Formula & Case & Method & Remark & Result \\
\hline
amorphous 1:3:2 indium-gallium-zinc oxide & Ga atom (bonded to 4 O; 3.41 Å from the defect) at an O vacancy holding one H (charge -1; as H on metal; the missing O was bonded to 3 Ga; nearest metals Ga at 1.6 Å, Ga at 1.8 Å, Ga at 2.1 Å, Ga at 3.4 Å and Ga at 3.6 Å) & LAK on r²SCAN geometries & such values missed their lab check; a learned potential made the glass; metals trap two of the electrons, and in HSE06 such forms are almost never as stable as charge +1 & C_Q (e²qQ/h) of ⁷¹Ga 32.4 MHz \\
a-InGaO (In:Ga = 2:1) & Ga atom (bonded to 5 O at 1.86 to 2.30 Å), quenched structure 1, no defects & DFT (r2SCAN) & such values missed their lab check; a learned potential made the glass & C_Q (e²qQ/h) of ⁷¹Ga -22.1 MHz; electric field gradient asymmetry parameter 0.20 \\
amorphous In-Ga-Zn oxide (In:Ga:Zn = 1:3:6) & Ga atom (neighbours O at 1.78, 1.90, 1.93 and 1.97 Å; nearest metal Ga at 2.84 Å; 2.37 Å from the defect) at an O vacancy (charge +2; the missing O was bonded to 1 Ga and 2 Zn; nearest metals Zn at 1.9 Å, Ga at 2.4 Å, Zn at 2.5 Å, Ga at 2.8 Å and Zn at 3.6 Å) & LAK on r²SCAN geometries & such values missed their lab check; a learned potential made the glass; the sign means little, as η is near 1 & C_Q (e²qQ/h) of ⁷¹Ga 29.6 MHz; electric field gradient asymmetry parameter 0.97 \\
amorphous 10:1:1 indium-gallium-zinc oxide & Ga atom (bonded to 4 O at 1.82 to 1.87 Å), quenched structure 1, no defects & DFT (r2SCAN) & such values missed their lab check; a learned potential made the glass & C_Q (e²qQ/h) of ⁷¹Ga -14.2 MHz; electric field gradient asymmetry parameter 0.19 \\